First-principles data

| crystal | symmetry | functional | result |
|---|---|---|---|
| Ba$_3$Bi$_4$O$_{12}$ | No. 229 | r²SCAN | least plasma energy over polarisations 3.12 eV; ratio of the second-greatest to the greatest of the three principal plasma energies 1; share of sunlight that a flat surface absorbs 61 %; transmittance of daylight through a film 10 nm thick 84 %; plasmonic quality −ε1/ε2 at 633 nm 0.00; reflectance at 633 nm 7 % |
| Sc2ZrN2 | P-3m1 | r²SCAN+D4 | volume 14.3 Å³/atom |